According to r²SCAN+SOC, electrons in hexagonal LaO3H3 (P63/m) has a S at carrier concentration 1e+18 cm⁻³ and T = 600 K of -525 uV/K, a S at carrier concentration 1e+19 cm⁻³ and T = 600 K of -328 uV/K, a S at carrier concentration 1e+20 cm⁻³ and T = 600 K of -149 uV/K and a S at carrier concentration 1e+21 cm⁻³ and T = 600 K of -39 uV/K. According to HSE06+SOC, electrons in Al4Ga2O9 (P-3c1) has a S at carrier concentration 1e+18 cm⁻³ and T = 600 K of -455 uV/K, a S at carrier concentration 1e+19 cm⁻³ and T = 600 K of -261 uV/K and a S at carrier concentration 1e+20 cm⁻³ and T = 600 K of -101 uV/K. At the r²SCAN+SOC level, holes in V2Tl4O7 (P-3m1) shows a S at carrier concentration 1e+18 cm⁻³ and T = 600 K of 570 uV/K, a S at carrier concentration 1e+19 cm⁻³ and T = 600 K of 375 uV/K, a S at carrier concentration 1e+20 cm⁻³ and T = 600 K of 203 uV/K and a S at carrier concentration 1e+21 cm⁻³ and T = 600 K of 110 uV/K. At the HSE06+SOC level, electrons in Cd2Si2AsP3 (C2) shows a S at carrier concentration 1e+18 cm⁻³ and T = 600 K of -472 uV/K, a S at carrier concentration 1e+19 cm⁻³ and T = 600 K of -281 uV/K, a S at carrier concentration 1e+20 cm⁻³ and T = 600 K of -141 uV/K and a S at carrier concentration 1e+21 cm⁻³ and T = 600 K of -64 uV/K. At the HSE06+SOC level, electrons in PtNa2H4 (I4/mmm) shows a S at carrier concentration 1e+18 cm⁻³ and T = 600 K of -506 uV/K, a S at carrier concentration 1e+19 cm⁻³ and T = 600 K of -310 uV/K and a S at carrier concentration 1e+20 cm⁻³ and T = 600 K of -133 uV/K. According to r²SCAN+SOC, electrons in IrSiS (P21/c) (remark: The undoped crystal's own electrons and holes change the coefficient by 10 μV/K or more up to 10¹⁸ per cm³ at 900 K, and the second set's often at heavier doping and lower temperature too. Those values hang on the gap, and on giving electrons and holes the same relaxation time. r2SCAN usually makes a gap too narrow. HSE06 gives these bands a gap of 1.75 eV) has a S at carrier concentration 1e+18 cm⁻³ and T = 600 K of -705 uV/K, a S at carrier concentration 1e+19 cm⁻³ and T = 600 K of -506 uV/K, a S at carrier concentration 1e+20 cm⁻³ and T = 600 K of -310 uV/K and a S at carrier concentration 1e+21 cm⁻³ and T = 600 K of -125 uV/K. According to r²SCAN+SOC, holes in HgP2 (P63/mmc) (remark: The undoped crystal's own electrons and holes change the coefficient by 10 μV/K or more up to 10¹⁹ per cm³ at 600 K and up to 10²⁰ at 900 K, and the second set's often at heavier doping and lower temperature too. Those values, of which some even have their sign reversed, hang on the gap, and on giving electrons and holes the same relaxation time. r2SCAN usually makes a gap too narrow. HSE06 gives these bands a gap of 0.27 eV) has a S at carrier concentration 1e+18 cm⁻³ and T = 600 K of 57 uV/K, a S at carrier concentration 1e+19 cm⁻³ and T = 600 K of 305 uV/K, a S at carrier concentration 1e+20 cm⁻³ and T = 600 K of 206 uV/K and a S at carrier concentration 1e+21 cm⁻³ and T = 600 K of 147 uV/K. According to r²SCAN+SOC, holes in PtSe2 (R-3m) (remark: The undoped crystal's own electrons and holes change the coefficient by 10 μV/K or more up to 10¹⁹ per cm³ at 300 K, up to 10²⁰ at 600 K and up to 10²⁰ at 900 K, and the second set's often at heavier doping and lower temperature too. Those values, of which some even have their sign reversed, hang on the gap, and on giving electrons and holes the same relaxation time. r2SCAN usually makes a gap too narrow. HSE06 gives these bands a gap of 0.46 eV) has a S at carrier concentration 1e+18 cm⁻³ and T = 600 K of -148 uV/K, a S at carrier concentration 1e+19 cm⁻³ and T = 600 K of -86 uV/K, a S at carrier concentration 1e+20 cm⁻³ and T = 600 K of 176 uV/K and a S at carrier concentration 1e+21 cm⁻³ and T = 600 K of 63 uV/K.